AlZnIrCa (space group Cmc21, No. 36) by r2SCAN -> DOS at E_F with SOC 0.50 per eV per atom, cohesive energy with SOC 3.95 eV atom⁻¹
Sn2RuY2 (space group C2/m, No. 12) by r2SCAN -> DOS at E_F with SOC 0.47 per eV per atom
Sn2GaPt9 (space group P4/mmm, No. 123) by r2SCAN -> DOS at E_F with SOC 0.44 per eV per atom
SnIr2LaAs (space group P4/nmm, No. 129) by r2SCAN -> DOS at E_F with SOC 0.33 per eV per atom